Calculated properties

At the r2SCAN+rVV10 level, IrRh2 in Immm (remark: doubtful: it includes the strain energy of another functional's geometry) shows a ΔEf of 0.0 eV/atom.
At the LDA level, ordered Cd0.8Zn0.2S0.6Se0.4 in R3m (remark: doubtful: it includes the strain energy of another functional's geometry) shows a ΔEf of -0.6 eV/atom.